Relaxed structures from a DFT study of GaAs (F-43m); in shear on (111) along [1-10]

They can include metastable forms, forms that only their symmetry keeps from distorting, and reference structures, such as a clean host or a free molecule. Many lattices were held, and may come from another functional.

The crystal (1 As and 1 Ga atoms), relaxed in r2SCAN with its shear strain held at 1.4% and its other strains free:
2
Lattice="-1.9624 -1.1582 3.2738 2.0462 -1.1582 3.2738 0.0536 2.3141 3.2738" pbc="T T T"
As 0.036 0 2.455
Ga 2.044 -1.158 3.274

The crystal (1 As and 1 Ga atoms), relaxed in r2SCAN with its shear strain held at 3.5% and its other strains free:
2
Lattice="-1.8989 -1.1642 3.2742 2.1078 -1.1642 3.2742 0.1349 2.3091 3.2742" pbc="T T T"
As 0.091 -0.005 2.455
Ga 2.103 -1.164 3.275

The crystal (1 As and 1 Ga atoms), relaxed in r2SCAN with its shear strain held at 7% and its other strains free:
2
Lattice="-1.7898 -1.1823 3.2765 2.2076 -1.1823 3.2765 0.2697 2.2946 3.2765" pbc="T T T"
As 0.182 -0.017 2.455
Ga 2.198 -1.183 3.279

The crystal (1 As and 1 Ga atoms), relaxed in r2SCAN with its shear strain held at 10.5% and its other strains free:
2
Lattice="-1.679 -1.2108 3.2803 2.3053 -1.2108 3.2803 0.405 2.2713 3.2803" pbc="T T T"
As 0.272 -0.037 2.455
Ga 2.291 -1.212 3.285

The crystal (1 As and 1 Ga atoms), relaxed in r2SCAN with its shear strain held at 14% and its other strains free:
2
Lattice="-1.5661 -1.2543 3.2848 2.3995 -1.2543 3.2848 0.5415 2.2354 3.2848" pbc="T T T"
As 0.363 -0.067 2.455
Ga 2.381 -1.255 3.294

The crystal (1 As and 1 Ga atoms), relaxed in r2SCAN with its shear strain held at 17.5% and its other strains free:
2
Lattice="-1.4547 -1.302 3.2872 2.4933 -1.302 3.2872 0.68 2.1955 3.2872" pbc="T T T"
As 0.452 -0.101 2.453
Ga 2.471 -1.303 3.3

The crystal (1 As and 1 Ga atoms), relaxed in r2SCAN with its shear strain held at 21% and its other strains free:
2
Lattice="-1.3393 -1.3557 3.2883 2.5871 -1.3557 3.2883 0.8146 2.1502 3.2883" pbc="T T T"
As 0.544 -0.139 2.449
Ga 2.559 -1.357 3.306

The crystal (1 As and 1 Ga atoms), relaxed in r2SCAN with its shear strain held at 24.5% and its other strains free:
2
Lattice="-1.223 -1.4181 3.2871 2.6793 -1.4181 3.2871 0.9498 2.0964 3.2871" pbc="T T T"
As 0.636 -0.184 2.442
Ga 2.645 -1.419 3.31

The crystal (1 As and 1 Ga atoms), relaxed in r2SCAN with its shear strain held at 28% and its other strains free:
2
Lattice="-1.1067 -1.4826 3.2815 2.7717 -1.4826 3.2815 1.0847 2.0406 3.2815" pbc="T T T"
As 0.728 -0.23 2.431
Ga 2.731 -1.484 3.312

The crystal (1 As and 1 Ga atoms), relaxed in r2SCAN with its shear strain held at 35% and its other strains free:
2
Lattice="-0.8679 -1.6144 3.2611 2.9628 -1.6144 3.2611 1.3423 1.9195 3.2611" pbc="T T T"
As 0.917 -0.328 2.396
Ga 2.905 -1.614 3.311

The crystal (1 As and 1 Ga atoms), relaxed in r2SCAN with its shear strain held at 38.5% and its other strains free:
2
Lattice="-0.7386 -1.6674 3.2504 3.0655 -1.6674 3.2504 1.4541 1.8695 3.2504" pbc="T T T"
As 1.016 -0.367 2.374
Ga 2.994 -1.667 3.314

The crystal (1 As and 1 Ga atoms), relaxed in r2SCAN with its shear strain held at 31.5% and its other strains free:
2
Lattice="-0.9889 -1.5505 3.2722 2.8656 -1.5505 3.2722 1.2168 1.979 3.2722" pbc="T T T"
As 0.822 -0.28 2.415
Ga 2.817 -1.551 3.311

The crystal (1 As and 1 Ga atoms), relaxed in PBEsol with its shear strain held at 1.4% and its other strains free:
2
Lattice="-1.9597 -1.1564 3.2689 2.0431 -1.1564 3.2689 0.0539 2.3107 3.2689" pbc="T T T"
As 0.036 0 2.452
Ga 2.041 -1.156 3.269

The crystal (1 As and 1 Ga atoms), relaxed in PBEsol with its shear strain held at 3.5% and its other strains free:
2
Lattice="-1.8963 -1.1626 3.27 2.1042 -1.1626 3.27 0.1353 2.306 3.27" pbc="T T T"
As 0.091 -0.005 2.452
Ga 2.099 -1.163 3.271

The crystal (1 As and 1 Ga atoms), relaxed in PBEsol with its shear strain held at 7% and its other strains free:
2
Lattice="-1.7877 -1.1805 3.2712 2.2036 -1.1805 3.2712 0.2705 2.2919 3.2712" pbc="T T T"
As 0.182 -0.017 2.451
Ga 2.194 -1.181 3.273

The crystal (1 As and 1 Ga atoms), relaxed in PBEsol with its shear strain held at 10.5% and its other strains free:
2
Lattice="-1.677 -1.2113 3.2751 2.3008 -1.2113 3.2751 0.4058 2.2662 3.2751" pbc="T T T"
As 0.273 -0.039 2.451
Ga 2.286 -1.212 3.28

The crystal (1 As and 1 Ga atoms), relaxed in PBEsol with its shear strain held at 14% and its other strains free:
2
Lattice="-1.5646 -1.2534 3.2784 2.3949 -1.2534 3.2784 0.5426 2.2319 3.2784" pbc="T T T"
As 0.363 -0.068 2.45
Ga 2.375 -1.254 3.287

The crystal (1 As and 1 Ga atoms), relaxed in PBEsol with its shear strain held at 17.5% and its other strains free:
2
Lattice="-1.4512 -1.3034 3.2792 2.4875 -1.3034 3.2792 0.6798 2.1905 3.2792" pbc="T T T"
As 0.454 -0.103 2.446
Ga 2.462 -1.305 3.292

The crystal (1 As and 1 Ga atoms), relaxed in PBEsol with its shear strain held at 21% and its other strains free:
2
Lattice="-1.3363 -1.3622 3.2799 2.579 -1.3622 3.2799 0.8166 2.1413 3.2799" pbc="T T T"
As 0.546 -0.144 2.441
Ga 2.548 -1.364 3.299

The crystal (1 As and 1 Ga atoms), relaxed in PBEsol with its shear strain held at 24.5% and its other strains free:
2
Lattice="-1.2194 -1.4262 3.2746 2.6702 -1.4262 3.2746 0.9518 2.085 3.2746" pbc="T T T"
As 0.639 -0.191 2.43
Ga 2.632 -1.427 3.301

The crystal (1 As and 1 Ga atoms), relaxed in PBEsol with its shear strain held at 31.5% and its other strains free:
2
Lattice="-0.9858 -1.5731 3.2505 2.8527 -1.5731 3.2505 1.2221 1.951 3.2505" pbc="T T T"
As 0.827 -0.301 2.393
Ga 2.798 -1.571 3.295

The crystal (1 As and 1 Ga atoms), relaxed in PBEsol with its shear strain held at 28% and its other strains free:
2
Lattice="-1.1036 -1.4984 3.2646 2.7609 -1.4984 3.2646 1.0884 2.0202 3.2646" pbc="T T T"
As 0.732 -0.245 2.414
Ga 2.715 -1.498 3.299

The crystal (1 As and 1 Ga atoms), relaxed in RPBE with its shear strain held at 1.4% and its other strains free:
2
Lattice="-2.009 -1.1858 3.352 2.095 -1.1858 3.352 0.0548 2.3693 3.352" pbc="T T T"
As 0.037 0 2.514
Ga 2.093 -1.186 3.352

The crystal (1 As and 1 Ga atoms), relaxed in RPBE with its shear strain held at 3.5% and its other strains free:
2
Lattice="-1.9423 -1.1922 3.3532 2.159 -1.1922 3.3532 0.1352 2.3637 3.3532" pbc="T T T"
As 0.093 -0.005 2.514
Ga 2.154 -1.192 3.354

The crystal (1 As and 1 Ga atoms), relaxed in RPBE with its shear strain held at 7% and its other strains free:
2
Lattice="-1.8321 -1.208 3.3558 2.2627 -1.208 3.3558 0.2733 2.3509 3.3558" pbc="T T T"
As 0.185 -0.016 2.515
Ga 2.253 -1.208 3.358

The crystal (1 As and 1 Ga atoms), relaxed in RPBE with its shear strain held at 10.5% and its other strains free:
2
Lattice="-1.7183 -1.2375 3.3597 2.3629 -1.2375 3.3597 0.4111 2.3272 3.3597" pbc="T T T"
As 0.278 -0.036 2.515
Ga 2.349 -1.238 3.364

The crystal (1 As and 1 Ga atoms), relaxed in RPBE with its shear strain held at 14% and its other strains free:
2
Lattice="-1.6028 -1.2755 3.3642 2.4621 -1.2755 3.3642 0.5484 2.2962 3.3642" pbc="T T T"
As 0.371 -0.063 2.515
Ga 2.443 -1.277 3.372

The crystal (1 As and 1 Ga atoms), relaxed in RPBE with its shear strain held at 17.5% and its other strains free:
2
Lattice="-1.4858 -1.322 3.3682 2.5596 -1.322 3.3682 0.6859 2.2574 3.3682" pbc="T T T"
As 0.464 -0.095 2.514
Ga 2.536 -1.324 3.381

The crystal (1 As and 1 Ga atoms), relaxed in RPBE with its shear strain held at 21% and its other strains free:
2
Lattice="-1.3674 -1.375 3.372 2.6556 -1.375 3.372 0.8233 2.2138 3.372" pbc="T T T"
As 0.557 -0.132 2.511
Ga 2.627 -1.377 3.39

The crystal (1 As and 1 Ga atoms), relaxed in RPBE with its shear strain held at 24.5% and its other strains free:
2
Lattice="-1.2479 -1.4314 3.3729 2.7519 -1.4314 3.3729 0.9594 2.1666 3.3729" pbc="T T T"
As 0.651 -0.171 2.507
Ga 2.717 -1.434 3.396

The crystal (1 As and 1 Ga atoms), relaxed in RPBE with its shear strain held at 35% and its other strains free:
2
Lattice="-0.8788 -1.6192 3.35 3.0457 -1.6192 3.35 1.3523 1.9969 3.35" pbc="T T T"
As 0.943 -0.309 2.464
Ga 2.983 -1.62 3.399

The crystal (1 As and 1 Ga atoms), relaxed in RPBE with its shear strain held at 33.25% and its other strains free:
2
Lattice="-0.9456 -1.5937 3.3543 2.9933 -1.5937 3.3543 1.2956 2.0211 3.3543" pbc="T T T"
As 0.892 -0.291 2.474
Ga 2.937 -1.595 3.396

The crystal (1 As and 1 Ga atoms), relaxed in RPBE with its shear strain held at 29.89% and its other strains free:
2
Lattice="-1.0624 -1.5311 3.3643 2.8998 -1.5311 3.3643 1.1681 2.0792 3.3643" pbc="T T T"
As 0.798 -0.244 2.488
Ga 2.853 -1.533 3.399

The crystal (1 As and 1 Ga atoms), relaxed in RPBE with its shear strain held at 31.5% and its other strains free:
2
Lattice="-1.0056 -1.5599 3.3619 2.9464 -1.5599 3.3619 1.2265 2.0523 3.3619" pbc="T T T"
As 0.843 -0.265 2.483
Ga 2.895 -1.561 3.4

The crystal (1 As and 1 Ga atoms), relaxed in RPBE with its shear strain held at 28% and its other strains free:
2
Lattice="-1.127 -1.495 3.3707 2.8489 -1.495 3.3707 1.0935 2.111 3.3707" pbc="T T T"
As 0.746 -0.217 2.498
Ga 2.806 -1.497 3.401
